First-principles data

When the (010) surface of ordered Mg0.8Cd0.2O [Immm] (8.7 Å film) is calculated with PBE+D3(BJ), the EA is 2.8 eV.